1. FeTe [Cmcm, orthorhombic], using the VTe cell parameters: DFT (r2SCAN) near-Fermi-level density of states (DOS, window half-width ≈ 0.4 eV) 0.870 states/eV per atom, max. atomic spin moment m$_s$ 2.997 Bohr magnetons; vs expt.: unstrained FeTe (P4/nmm): ordered moment = 2.3 μB (for Fe, approximate)
2. Mg$_2$ScWO$_6$ [R3, rhombohedral], R3 site ordering, fraction of unlike pairs = 100%: SOGGA computed E$_g$ 0.00 eV
3. RuCo$_3$NiAg$_3$ [P1, triclinic], P1 site ordering, fraction of unlike pairs = 43%: hybrid DFT (HSE06) net spin moment 0.92 μB per atom
4. CaSnTe$_2$ [P4/mmm, tetragonal]: DFT (r2SCAN) (remark: doubtful) computed E$_g$ 0.45 eV
5. ThCuPO [P4/nmm, tetragonal], ε$_{biax}$ = +2% in the (110) plane: WC near-Fermi-level density of states (DOS, window half-width ≈ 0.2 eV) 0.055 states/eV per atom
6. Mn$_2$Ir$_5$Rh$_5$ [Pmmm, orthorhombic], [010]–[100] shear strain: +1.5%: DFT (r2SCAN) near-Fermi-level density of states (DOS, window half-width ≈ 0.4 eV) 0.951 states/eV per atom, spin polarization near E$_F$ 26.38 %, max. atomic spin moment m$_s$ 3.464 Bohr magnetons
7. CsCN5O2 [Cc]: DFT (r2SCAN) computed lowest direct bandgap 3.155 eV
8. SrZnGe$_2$O$_6$ [R$\bar{3}$, rhombohedral]: MACE-MPA-0 (machine-learned potential) softest optical mode frequency at q = 0 (negative if unstable) 78.98 1/cm